Formula; Symmetry; experiment; Theory; Result
ZnCr2O2Cl4; C2/m; -; r2SCAN+rVV10; "ρ_calc 3.32 g/cm^3; decomposition energy ΔE_d (compound minus competing phases) 28 meV/atom; crystal binding energy relative to isolated atoms 4.08 eV per atom"
Os2MoTi; Fm-3m, No. 225; -; r2SCAN; "ρ_calc 14.69 g/cm^3; decomposition energy ΔE_d (compound minus competing phases) 255 meV/atom; crystal binding energy relative to isolated atoms 6.80 eV per atom; electronic density of states at the Fermi level N(E_F) 1.07 per eV per atom"
BAsTe3; R3c, No. 161; -; r2SCAN+rVV10; "ρ_calc 5.05 g/cm^3; decomposition energy ΔE_d (compound minus competing phases) 313 meV/atom; crystal binding energy relative to isolated atoms 3.09 eV per atom"
MgLuYbSi2; Cmmm, No. 65; -; r2SCAN; "ρ_calc 6.82 g/cm^3; crystal binding energy relative to isolated atoms 4.14 eV per atom; electronic density of states at the Fermi level N(E_F) 1.018 per eV per atom"
InIr2Ca; Pmma, No. 51; -; r2SCAN; "ρ_calc 10.88 g/cm^3; decomposition energy ΔE_d (compound minus competing phases) 164 meV/atom; crystal binding energy relative to isolated atoms 5.01 eV per atom; electronic density of states at the Fermi level N(E_F) 0.82 per eV per atom"
β-MnO2; P42/mnm, No. 136; density = 5.08 g/cm³ (pyrolusite), cohesive energy = 4.4716 eV per atom (tetragonal, 0 K); r2SCAN; "ρ_calc 5.25 g/cm^3; decomposition energy ΔE_d (compound minus competing phases) -101 meV/atom; crystal binding energy relative to isolated atoms 4.98 eV per atom"
CdLuCsS3; Cmcm, No. 63; -; r2SCAN; "ρ_calc 5.06 g/cm^3; decomposition energy ΔE_d (compound minus competing phases) 19 meV/atom"
MoS2; R-3m, No. 166; "MoS2 (P63/mmc): cohesive energy = 5.13 eV per atom (heats of formation); MoS2 (hexagonal, P63/mmc): density = 5.06 g/cm³ (298 K)"; r2SCAN+rVV10; "ρ_calc 4.67 g/cm^3; decomposition energy ΔE_d (compound minus competing phases) 15 meV/atom; crystal binding energy relative to isolated atoms 5.03 eV per atom"